InSbSeTe2, sheet; revPBE; lowest optical phonon at the zone centre (negative if imaginary): 20.77 cm⁻¹